{"formula": "Sn2GeS2Se3Te", "case": "sheet", "xc": "PET-OMAD-S (machine-learned potential)", "enthalpy of mixing from the two-dimensional end members Sn₃S₂Se₃Te and Ge₃S₂Se₃Te of the same structure type [meV atom⁻¹]": 18.86}